Calculated properties

| Crystal | Symmetry | Case | Functional | Calculated band gap [eV] | experiment |
|---|---|---|---|---|---|
| cubic ZnGa$_2$Se$_4$ | Fd$\bar{3}$m | -1.5% uniaxial strain along [110] | r2SCAN0 | 2.3 | unstrained ZnGa2Se4 (phase not stated): band gap = 2.2 eV (298 K, approximate value) |
| triclinic C$_{10}$H$_6$S$_2$ | P$\bar{1}$ | on the lattice of C10H6Se2 | r2SCAN+D3(BJ) | 2.6 | - |
| tetragonal Ti$_2$Nb$_2$WRu$_3$ | P4mm | P4mm order with 17% unlike pairs | HSE12s | 0.0 | - |
| Ru2O3 | Cmcm | - | HSE06 | 0.0 | - |